Formula	Case	Theory	Remark	Barrier height [eV]	Reverse barrier from the adsorbed products [eV]
amorphous SiO2 with 4.1 OH groups per square nanometer	reaction O-H* + O-POCl2* → (O)2POCl* + HCl (later ligand exchange; following O-H* + POCl3 → O-POCl2* + HCl; the grafted P is bonded to one O of the surface), 1.45 nm² cell	ωB97M-V//r2SCAN+rVV10	r2SCAN+rVV10 missed its lab check on barriers; one patch of a glass that a learned potential made	2.07	2.09